Within HSE06 ΔSCF, a Si atom (bonded to 4 O at 1.61 to 1.62 Å; 5.8 Å into the amorphous SiO2 from the interface) in a stack of SiO2-covered Si(001) (model #3) (remark: atoms' shifts narrowly missed their lab check; one small model of the interface; the frozen core made Si's shifts 12% too large in test molecules; includes this model's interface dipole) is found to have a core-level Si 2p binding-energy shift (relative to the mean line inside the Si) of 4.15 eV.